Calculated properties

r²SCAN with HSE06 band edges predicts that Ni on Al's site in Al8SbAs7 (space group F-43m) (an ordered alloy, on the 16e site with 3 As + 1 Sb neighbours at a mean 2.49 Å) (remark: such peaks were too low in GaN; this method missed its lab check on levels) has an emission peak if radiative (electron capture at charge 0) of 0.75 eV.
r²SCAN with HSE06 band edges gives ruthenium at an interstitial site in bixbyite lanthanum sesquioxide (remark: a lower state may be missing; such peaks were too low in GaN) an emission peak if radiative (electron capture at charge +3) of 2.21 eV.
r²SCAN with HSE06 band edges predicts that rhodium substituting for aluminum in cubic Ga₃AlP₄ (gallium aluminum phosphide) (space group #215) (alloy with an ordered atomic arrangement) (remark: a lower state may be missing; such peaks were too low in GaN) has an emission peak if radiative (electron capture at charge +1) of 1.04 eV.
r²SCAN with HSE06 band edges predicts that nickel at an interstitial site in cubic zinc monosulfide (remark: a lower state may be missing; such peaks were too low in GaN) has an emission peak if radiative (electron capture at charge +1) of 1.34 eV.
r²SCAN with HSE06 band edges + a polaron self-interaction correction predicts that lithium substituting for lanthanum in rhombohedral perovskite lanthanum aluminium oxide (remark: such peaks were too low in GaN) has an emission peak if radiative (electron capture at charge -1) of 3.32 eV.
r²SCAN with HSE06 band edges gives interstitial Fe in rhombohedral BaTiO3 (space group R3m) (remark: a lower state may be missing; such peaks were too low in GaN) an emission peak if radiative (hole capture at charge +2) of 1.67 eV.
r²SCAN with HSE06 band edges gives niobium substituting for carbon in orthorhombic Si₂CN₄ (silicon carbodiimide nitride) (space group #41) (remark: a charge may not be stable; such peaks were too low in GaN; this method missed its lab check on levels) an emission peak if radiative (hole capture at charge 0) of 1.53 eV.
r²SCAN with HSE06 band edges + a polaron self-interaction correction gives copper substituting for aluminum in zinc-blende aluminum monophosphide (space group #216) (remark: such peaks were too low in GaN; this method missed its lab check on levels) an emission peak if radiative (electron capture at charge -1) of 0.48 eV.
r²SCAN with HSE06 band edges predicts that Rh on Al's site in CuAu-ordered GaAlAs2 (space group P-4m2) (an ordered alloy) (remark: such peaks were too low in GaN) has an emission peak if radiative (hole capture at charge -1) of 0.85 eV.
r²SCAN with HSE06 band edges predicts that silicon substituting for oxygen in rhombohedral ZnInGaO₄ (IGZO) (space group #160) (Wyckoff 3a site, coordinated by 1 Zn and 3 In, mean neighbour distance 2.13 Å) (remark: a lower state may be missing; an unsure finite-size correction; such peaks were too low in GaN) has an emission peak if radiative (electron capture at charge +6) of 1.03 eV.
r²SCAN with HSE06 band edges predicts that Co on Dy's site in Dy2O3 (space group Ia-3) (on the 8a site with 6 O neighbours at a mean 2.28 Å) (remark: such peaks were too low in GaN; this method missed its lab check on levels) has an emission peak if radiative (electron capture at charge 0) of 2.17 eV.
r²SCAN with HSE06 band edges predicts that manganese substituting for scandium in cubic scandium sesquioxide (space group #206) (Wyckoff 8a site, 6-fold coordinated by O, mean neighbour distance 2.12 Å) (remark: such peaks were too low in GaN; this method missed its lab check on levels) has an emission peak if radiative (electron capture at charge +1) of 1.69 eV.